Computed values

formula & symmetry & method & enthalpy of formation [eV per atom] \\
\hline
F$_{6}$HgLiRb & #149 & DFT-HSE06 & -1.69 \\